formula  case  functional  remark  adsorption energy (negative if bound) [eV]
InMe3 adsorbed on α-cristobalite SiO2(101) with 2.4 OSiMe3 and 2.4 OH per nm²  coverage 0.61 per nm², intact  ωB97M-V//r2SCAN+rVV10  not checked against measurements; distant slab atoms move, so it may depend on the cell's size; one of several forms of this termination  -0.79